DFT results

At the RPBE//r²SCAN+rVV10 level, the reaction O-WF5* + Si2H6 → O-WHF4* + SiH2(SiH3)F (ligand swap with a co-reactant; following O-H* + WF6 → O-WF5* + HF; the grafted W is bonded to one O of the surface) on low-cristobalite SiO2(101) with 4.9 single silanol groups per square nanometre (cell cross-section 1.63 nm² parallel to the surface) (remark: not checked against measurements) shows a reactant adsorption energy (negative if bound) of 0.33 eV, an E(separated products) − E(separated reactants) of 0.86 eV, a reaction energy from separated reactants to separated products, best site found of 1.00 eV, a reaction energy ΔE, separated reactants → adsorbed products (before desorption) of 1.00 eV and a product desorption energy of -0.14 eV.

According to RPBE//r²SCAN+rVV10, the reaction H2(g) + Cl* → H* + HCl(g) (exchange with a surface group; the two bonds swap partners) at a surface Si atom on Si(110) surface covered with adsorbed chlorine (cell cross-section 1.25 nm² parallel to the surface) (remark: not checked against measurements; includes the strain of a crowded layer) has a reactant adsorption energy (negative if bound) of 0.01 eV, an E(separated products) − E(separated reactants) of -0.16 eV, a reaction energy ΔE, separated reactants → adsorbed products (before desorption) of -0.09 eV and a product desorption energy of -0.07 eV.